Computed values

formula & symmetry & system & method & remark & result \\
\hline
BaPbAl4O8 & Pm & - & DFT (r2SCAN) & - & shear modulus (Hill average) 43.17 GPa; Young's modulus (Hill average) 110.1 GPa; energy of mixing from BaAl2O4 and PbAl2O4 in the Ama2 structure 3.064 meV/atom; Poisson's ratio (Hill average) 0.275; longitudinal speed of sound in a polycrystal 5.426 km/s; transverse speed of sound in a polycrystal 3.023 km/s \\
KCuTe & P63/mmc & Cd substituting for Cu, 1 in 8 & r²SCAN+rVV10 & doubtful: the moment doesn't fit the electron count, so bands are partly filled on this k-mesh & net spin moment of the cell 0.667 μB; largest spin moment on one atom 0.097 μB \\
Pb7S5Se2 & P-1 & (100) surface, 8.2 Å film & hybrid DFT (HSE06) & - & calculated smallest direct gap 1.759 eV \\
NiBiTe & P3m1 & Sb substituting for Bi, sublattice concentration 1/9 & DFT (r2SCAN) & - & density of states within about 0.4 eV of the Fermi level 0.418 states/eV per atom \\
YbZn$_{11}$ & I4$_1$/amd & neutral Yb antisite on the Zn site (site 2 of 3), in the ytterbium-rich limit, using a cell of 24 atoms & SevenNet-l3i5 (machine-learned potential) & - & formation energy 0.5 eV \\
SrCd2 & Imma & (110) surface, 6.4 Å film & r²SCAN+D3(BJ)-ATM & - & surface energy 0.9 J/m² \\
Ni$_4$Au$_2$Sn$_7$ & - & (001)-oriented film, thickness: approx. 8 Å, indexing: ordered cell, substitution: Si for outermost Sn & DFT (PBEsol) & - & mean distance to the nearest neighbour 2.437 Å; height between the outermost atoms 6.206 Å; distance from a replaced site to the nearest atom of the rest of the film 2.234 Å \\
BaCuN & P$\bar{1}$ & P substituting for N (site 1 of 2), sublattice concentration 1/12 & DFT (r2SCAN) & - & lattice constant a 5.624 Å; lattice constant b 7.839 Å; lattice constant c 9.587 Å; mean distance from the doped site to its 2 nearest neighbours 2.131 Å; change in volume per atom 3.409 % \\
In$_5$PAs$_4$(100) surface & Imm2 & 8.5 Å thick & r²SCAN+D3(BJ) & - & calculated smallest direct gap 1.254 eV \\
In4GaAs4Sb & Imm2 & (100) surface, 8.6 Å film & r²SCAN+D3(BJ) & - & electron affinity 4.0 eV \\
Al3AsSb2 & I-4m2 & (100) surface, 10.6 Å film & r²SCAN+rVV10 & - & ionization potential 5.1 eV \\
SrCoZnP & P4/nmm & (101) surface, 3.5 Å film & DFT (PBEsol) & - & largest spin moment on one atom 0.005 μB \\
IrRh$_2$Al$_3$(101) surface & P4/mmm & 11.3 Å thick & HSE12 & doubtful: it includes the strain energy of another functional's geometry & surface energy 2.6 J/m² \\
MgIrRhAl(110) surface & F$\bar{4}$3m & 10.7 Å thick & WC & doubtful & density of states within about 0.2 eV of the Fermi level 0.459 states/eV per atom \\
Ti2CuAl3 & P63/mmc & (10-10) surface, 4.4 Å film & r²SCAN+D3(BJ) & - & net magnetic moment 0.4 μB per atom \\
Mg$_3$HfTiMnN$_6$ & C2 & - & LAK & - & volume 10 Å³ per atom \\